{"compound": "Hf4BN3", "space_group": "Pm-3m", "system": "neutral point defect V_Hf (next to 6 N), 32 atoms per supercell, pure elements as reference", "method": "r²SCAN", "ΔEf [eV]": 2.37}
{"compound": "Au-Cu-Zn compound AuCu14Zn", "space_group": "Amm2", "system": "neutral point defect V_Cu (site 1 of 7), 48 atoms per supercell, pure elements as reference", "method": "GGA-PBEsol", "ΔEf [eV]": 1.32}
{"compound": "Pd-Au-Sn compound Pd9AuSn2", "space_group": "P4/mmm", "system": "neutral point defect V_Pd (site 1 of 4), 24 atoms per supercell, pure elements as reference", "method": "r²SCAN", "ΔEf [eV]": 1.16}
{"compound": "La-Ag-Zn compound LaAg3Zn2", "space_group": "P6/mmm", "system": "neutral point defect V_Ag, 36 atoms per supercell, pure elements as reference", "method": "HSE", "remark": "doubtful: it includes the strain energy of another functional's geometry", "ΔEf [eV]": 0.96}
{"compound": "Sr-In compound Sr2In3", "space_group": "Fdd2", "system": "neutral point defect V_In (10-fold site), In-rich case, periodic cell with 30 atoms", "method": "PET-OMat-S (machine-learned potential)", "ΔEf [eV]": 0.92}
{"compound": "Zr5Pb3", "space_group": "P63/mcm", "system": "neutral Pb-on-Zr antisite (5-fold site), 32-atom cell, Pb-rich", "method": "r2SCAN+SOC", "remark": "doubtful: it includes the strain energy of another functional's geometry", "ΔEf [eV]": 1.38}
{"compound": "Si11C", "space_group": "P-4m2", "system": "neutral point defect V_C, Si-rich case, periodic cell with 48 atoms", "method": "r²SCAN", "ΔEf [eV]": 2.37}
{"compound": "Mg-Y-Rh compound MgY2Rh", "space_group": "P4/mmm", "system": "neutral point defect V_Rh, 32 atoms per supercell, pure elements as reference", "method": "N12", "remark": "doubtful: it includes the strain energy of another functional's geometry", "ΔEf [eV]": 1.97}
{"compound": "KMgAuSe2 (potassium magnesium gold selenide)", "space_group": "P2/c", "system": "neutral point defect Mg_Au, 30 atoms per supercell, pure elements as reference", "method": "vdW-DF2", "remark": "doubtful: it includes the strain energy of another functional's geometry", "ΔEf [eV]": -0.77}
{"compound": "Hf3Zr3Nb2N8 (hafnium zirconium niobium nitride)", "space_group": "C2/m", "system": "neutral point defect V_Nb, 48 atoms per supercell, pure elements as reference", "method": "r2SCAN+SOC", "remark": "doubtful: it includes the strain energy of another functional's geometry", "ΔEf [eV]": 0.46}
{"compound": "Ca-Mg-Ni compound Ca2MgNi2", "space_group": "P4/mbm", "system": "neutral point defect V_Ni, 30 atoms per supercell, pure elements as reference", "method": "SCAN+rVV10", "remark": "doubtful: it includes the strain energy of another functional's geometry", "ΔEf [eV]": 0.16}
{"compound": "TaW2MoSe8", "space_group": "Cm", "system": "neutral W vacancy (site 2 of 2), 24-atom cell, from the pure elements", "method": "PET-OMat-S (machine-learned potential)", "remark": "doubtful: it includes the strain energy of another functional's geometry", "ΔEf [eV]": 3.71}
{"compound": "Y-Pt-Ag compound Y2PtAg", "space_group": "P4/mmm", "system": "neutral point defect Ag_Pt, 32 atoms per supercell, pure elements as reference", "method": "r2SCAN+SOC", "remark": "doubtful: it includes the strain energy of another functional's geometry", "ΔEf [eV]": 1.79}
{"compound": "YAuO2 (yttrium gold oxide)", "space_group": "P6_3/mmc", "system": "neutral point defect O_i, 32 atoms per supercell, pure elements as reference", "method": "BLYP", "remark": "doubtful: it includes the strain energy of another functional's geometry", "ΔEf [eV]": 0.27}
{"compound": "Sn2Ge5", "space_group": "P1", "system": "neutral Sn vacancy (site 2 of 4), 28-atom cell, Sn-rich", "method": "GGA-PBEsol", "ΔEf [eV]": 2.10}
{"compound": "Sc-Rh-Pt-Ga compound Sc4Rh2PtGa", "space_group": "R-3m", "system": "neutral point defect V_Ga, 32 atoms per supercell, pure elements as reference", "method": "r2SCAN+SOC", "ΔEf [eV]": 1.30}
{"compound": "Ag2PdO2", "space_group": "C2/m", "system": "neutral Ag vacancy, 35-atom cell, from the pure elements", "method": "LDA", "remark": "doubtful: it includes the strain energy of another functional's geometry", "ΔEf [eV]": 1.13}
{"compound": "Ag-Cu-Al compound Ag2CuAl2", "space_group": "Imm2", "system": "neutral point defect Cu_Ag (next to 6 Ag, 2 Al and 4 Cu), 35 atoms per supercell, pure elements as reference", "method": "r²SCAN", "ΔEf [eV]": 0.17}
{"compound": "Zr2Ti2Se5Te3", "space_group": "P1", "system": "neutral point defect V_Zr (next to 4 Se and 2 Te), 36 atoms per supercell, pure elements as reference", "method": "LDA", "remark": "doubtful: it includes the strain energy of another functional's geometry", "ΔEf [eV]": 5.12}
{"compound": "Fe-Pt-Cu compound FePtCu2", "space_group": "P4mm", "system": "neutral point defect V_Pt, 32 atoms per supercell, pure elements as reference", "method": "rMS-RPBEl", "remark": "doubtful: it includes the strain energy of another functional's geometry", "ΔEf [eV]": 2.07}
{"compound": "Ni2AgAl3", "space_group": "P3m1", "system": "neutral Al vacancy (site 2 of 3), 24-atom cell, from the pure elements", "method": "HSE", "remark": "doubtful: it includes the strain energy of another functional's geometry", "ΔEf [eV]": 1.92}
{"compound": "Sc4InAl2N7 (scandium indium aluminum nitride)", "space_group": "Cm", "system": "neutral point defect In_Al (site 2 of 2), 42 atoms per supercell, pure elements as reference", "method": "r2SCAN-L", "remark": "doubtful: it includes the strain energy of another functional's geometry", "ΔEf [eV]": 2.98}
{"compound": "LaPt3Sb (lanthanum platinum antimonide)", "space_group": "I4mm", "system": "neutral point defect Sb_i, 25 atoms per supercell, pure elements as reference", "method": "r²SCAN", "remark": "doubtful: the cell, or its vacuum, may be too small for this result", "ΔEf [eV]": 1.23}
{"compound": "Ti-W-Co compound Ti3WCo2", "space_group": "P4/mmm", "system": "neutral point defect V_Ti (14-fold site), 24 atoms per supercell, pure elements as reference", "method": "HSE", "remark": "doubtful: it includes the strain energy of another functional's geometry", "ΔEf [eV]": 3.76}
{"compound": "Ba2ScTaO6 (barium scandium tantalum oxide)", "space_group": "P4/mmm", "system": "neutral point defect Sc_Ta, 40 atoms per supercell, pure elements as reference", "method": "GGA-PBEsol", "ΔEf [eV]": 3.71}
{"compound": "Ba2AuO2Cl", "space_group": "R-3m", "system": "neutral point defect V_Ba, 42 atoms per supercell, pure elements as reference", "method": "LDA", "remark": "doubtful: it includes the strain energy of another functional's geometry", "ΔEf [eV]": 7.31}
{"compound": "SrPtIn4", "space_group": "P21/m", "system": "neutral Pt vacancy, 24-atom cell, from the pure elements", "method": "SevenNet-l3i5 (machine-learned potential)", "ΔEf [eV]": 1.69}
{"compound": "Ni2Sn3", "space_group": "P63/mmc", "system": "neutral Sn vacancy (10-fold site), 30-atom cell, Sn-rich", "method": "SevenNet-0 (machine-learned potential)", "ΔEf [eV]": 1.17}
{"compound": "Sn2S3", "system": "neutral Sn vacancy (6-fold site) in a sheet, 30-atom cell, S-rich", "method": "r²SCAN", "ΔEf [eV]": 1.23}
{"compound": "In4Ga3Sb7", "space_group": "I-4m2", "system": "neutral In vacancy (site 2 of 2), 28-atom cell, from the pure elements", "method": "r2SCAN+D3(BJ)-ATM", "ΔEf [eV]": 2.72}
{"compound": "RbSbS2", "space_group": "P-1", "system": "neutral Sb interstitial, 32-atom cell, from the pure elements", "method": "GGA-PBEsol", "ΔEf [eV]": 1.90}
{"compound": "HgZnTe2 (mercury zinc telluride)", "space_group": "P1", "system": "neutral point defect V_Te (site 5 of 6), 24 atoms per supercell, pure elements as reference", "method": "LDA", "remark": "doubtful: it includes the strain energy of another functional's geometry", "ΔEf [eV]": 1.89}